Simulation summary

| Formula | Space group | System | Functional | Remark | Result |
|---|---|---|---|---|---|
| MoF6 on CO-precovered Mo(321) (7.2 CO/nm²) | - | periodic surface cell of 1.11 square nanometres | RPBE//rev-vdW-DF2 | a rough estimate, and no saddle; the path's top lies elsewhere | molecular penetration barrier of the covering layer, gas-phase reference 0.58 eV |
| N_O with added H near the a-HfO2/a-In2O3 interface | - | d_int = 2.3 Å (in a-In2O3, from interface #1) | r2SCAN | one site in one model; includes a wider rearrangement of the stack; the passivant doesn't stay bonded at the defect; its depth differs with its charge; not checked against measurements | binding energy with respect to atomic H (positive = exothermic binding), q = +5 → +5 3.40 eV; binding energy with respect to atomic H (positive = exothermic binding), q = +1 → +1 4.01 eV; binding energy of H relative to a free H atom (positive if bound), Fermi level at the VBM of amorphous In2O3 4.96 eV; energy released on binding a free H atom, with the Fermi level at mid-gap of amorphous In2O3 4.39 eV; binding energy of H relative to a free H atom (positive if bound), Fermi level at the CBM of amorphous In2O3 4.10 eV |
| clean TiN(100) | - | ordered monolayer of the amine C10H6F17N (R-NH2 → RNH2*, R = 1H,1H,2H,2H-perfluorodecyl), 1-molecule cell, 2.8 molecules/nm² | BEEF-vdW on rev-vdW-DF2 geometries | this kind of calculation missed its lab check; such changes were mostly too negative | Φ_coated − Φ_uncoated -0.21 eV |
| amorphous In-Ga-Zn-O (In:Ga:Zn = 4:2:3) | - | Zn atom (bonded to 5 O; 3.58 Å from the defect) at an O vacancy holding one H (charge -1; as H on metal; the missing O was bonded to 1 In, 1 Ga and 1 Zn; nearest metals Ga at 1.8 Å, Zn at 2.5 Å, In at 2.6 Å, Zn at 3.0 Å and In at 3.5 Å) | r2SCAN | such values missed their lab check; a learned potential made the glass; it may ionize in a larger cell; metals trap two of the electrons, and in HSE06 such forms are almost never as stable as charge +1; the sign means little, as η is near 1 | zinc-67 quadrupolar coupling C_Q -12.6 MHz; EFG asymmetry parameter η 0.91 |
| hexagonal lanthanum oxide | P-3m1 | Fe substituting for La, spin magnetic moments of 4 and 3 μB in charge states -1 and -2, respectively | HSE06 | it has rearranged away from the named sites; the carrier changes its orbital on the way; a real capture probably passes through an excited state; one vibration describes it poorly; from an extrapolated curve; such barriers missed their lab check, and real ones can be far lower | classical electron-capture energy barrier from the crossing of the configuration-coordinate curves, initial charge -1 0.19 eV; ΔEb for e⁻ capture (Marcus), initial charge state -1 0.09 eV |
| pristine iridium (111) substrate | - | C atom (bonded to N and 3 C; one of 2 alike) of intact adsorbed W(NtBu)2(NMe2)2, adsorption density 0.63 nm⁻² | r2SCAN+rVV10 | - | internuclear distance of the carbon-nitrogen bond 1.44 Å; shortest C–C bond length 1.53 Å; longest C–C bond length 1.54 Å; height relative to the topmost heavy atom of the surface before adsorption 5.3 Å |
| gas-phase dissociation LaCp2(SH) → LaCp2 + SH | - | - | B2GP-PLYP-D3(BJ)//ωB97X-D3(BJ) | not checked against measurements | 0 K bond dissociation energy 4.11 eV |
| monoclinic zirconia | P2_1/c | Co substituting for Zr, charge +2, spin 5/2, about C1 symmetry, nucleus: Zr with 7 O at 2.02 to 2.28 Å, 3.93 Å from the atom with the most spin | DD-PBE0 on HSE06 geometries | hardly checked against measurements for such a metal; a lower, rearranged state exists; the ground state is unsure; the isotropic part lacks core polarization | axial hyperfine parameter b of ⁹¹Zr (defined by A∥ = a + 2b) -0.14 MHz |